Zr2O2Te in P-3m1, (10-10) surface plane by r²SCAN (remark: perhaps lowered by a distortion) => specific surface energy 0.3 J/m²